With transition-state theory on HSE06-D3(BJ)//r2SCAN+rVV10 (no better than guessing on published processes), we obtain for the initial uptake of bis(ethylcyclopentadienyl)ruthenium with no inhibitor on Ge(100)-(2×1), with one H on each dimer atom versus methylated amorphous SiO2 (a model of SiOCH), with 2.8 Si-CH3 and 1.4 OH per nm² (precursor at 10 Pa) (remark: r2SCAN+rVV10 missed its lab check on sticking probabilities; first steps on ideal surfaces, not a film's selectivity; one patch of a glass that a learned potential made; the slab may have a lower form; this approach missed its lab check on selectivity; uptake on SiOCH may be too high) a log10 of the uptake rate on H-terminated Ge over that on SiOCH (250 °C) of 2.4 and a log10 of the uptake rate on H-terminated Ge over that on SiOCH (350 °C) of 2.1.